Simulation summary

According to r2SCAN meta-GGA, zircon-type BiVO4 has a frequency of the highest polar LO mode of 928 1/cm.
At the r2SCAN+U and HSE06 level, wolframite-type FeVO4 [P2/c] shows a frequency of the highest polar LO mode of 885 1/cm.
At the r2SCAN meta-GGA level, β-PrZnPO [R-3m] shows a frequency of the highest polar LO mode of 525 1/cm.
At the r2SCAN meta-GGA level, SrSiP2 [I-42d] shows a frequency of the highest polar LO mode of 525 1/cm.
According to r2SCAN+U and HSE06, MnZr(BO3)2 [R-3] has a frequency of the highest polar LO mode of 1392 1/cm.
According to r2SCAN meta-GGA, Ba3Ir(CN)3 [P63/m] has a frequency of the highest polar LO mode of 1763 1/cm.
At the r2SCAN and r2SCAN+rVV10 level, BiInSe2 [R3m] shows a frequency of the highest polar LO mode of 165 1/cm.
According to r2SCAN and r2SCAN+rVV10, Ba5OS4 [I4] has a frequency of the highest polar LO mode of 307 1/cm.
According to r2SCAN meta-GGA, B4TeO8 [C2/c] has a frequency of the highest polar LO mode of 1342 1/cm.
According to r2SCAN and r2SCAN+rVV10, Na4P2Se6 [Cmce] (remark: has imaginary modes) has a frequency of the highest polar LO mode of 475 1/cm.
At the r2SCAN meta-GGA level, In3AlO6 [R-3] shows a frequency of the highest polar LO mode of 685 1/cm.
At the r2SCAN+U and HSE06 level, CaMn4O6 [P21] shows a frequency of the highest polar LO mode of 715 1/cm.